DFT results

LDA run on CuCoMn₂Sb₂ in R3m finished: net magnetization = 1.3 μB/atom
PBE run on CoPd in C2/m finished: net magnetization = 1.1 μB/atom [measured: CoPd (Fm-3m): saturation moment per atom 1.16 μB (extrapolated to 0 K and infinite field, magnetic induction)]
PBEsol run on Ni₂PtFe in Pmm2, -0.75% [100] uniaxial strain finished: net magnetization = 1.2 μB/atom
RPBE run on MnGeSSe in Pmn2₁ finished: net magnetization = 1.2 μB/atom
PBE run on hexagonal dipraseodymium trioxide, (101̄0) plane strained biaxially by +1% finished: net magnetization = 0.8 μB/atom
r2SCAN run on TiKOTe in Pmm2, (010) plane strained biaxially by +2% finished: net magnetization = 0.3 μB/atom
PBEsol run on CoTi in Pm3̄m (remark: not the ground state; doubtful) finished: net magnetization = 0.4 μB/atom
r2SCAN run on FeCo in P2₁/m finished: net magnetization = 2.3 μB/atom [measured: FeCo (CsCl type (B2), Pm-3m): saturation moment per atom 2.35 μB (atomically ordered)]
r2SCAN+rVV10 run on PbEuS₂ in R3̄m finished: net magnetization = 1.8 μB/atom
r2SCAN run on Co3Ni2Cu3Al8 in Pmm2, at 20 GPa finished: net magnetization = 0.1 μB/atom
PBE+U run on Pd₅Gd₂Sr₂P₅ in Cmcm finished: net magnetization = 0.0 μB/atom
r2SCAN run on Cr2CN in R-3m, spins ferromagnetic finished: net magnetization = 1.2 μB/atom
PBEsol run on Mn₂IrBa₃O₉ in R3m, (0001) plane strained biaxially by -4.5% finished: net magnetization = 0.1 μB/atom
PBEsol run on CrWN₂ in P3̄m1 finished: net magnetization = 0.0 μB/atom
PBEsol run on Ni₅Pd₃ in Pm, (001) plane strained biaxially by -2.4% finished: net magnetization = 0.5 μB/atom
WC run on ZrCr₂CN₂ in I4mm finished: net magnetization = 0.8 μB/atom